Simulation summary

Within DD-PBE0 on HSE06 geometries, a Be–Be defect pair (Be(B)–Be(B)) in zinc blende boron nitride (defect charge -1, electron spin 1/2, point symmetry close to C_2v) is found to have a spin population summed over all B atoms of -0.01 electrons, a spin population summed over all Be atoms of 0.05 electrons and a spin population summed over all N atoms of 0.96 electrons.